Calculated properties

Q: What does r²SCAN+rVV10 with HSE06 band edges give for SrO2(001) with a Mo2N(001) overlayer (remark: this method failed a lab check: a barrier's change between two metals on one substrate)?
A: The n-type Schottky barrier height is 3.95 eV and the p-type Schottky barrier height is 0.754 eV.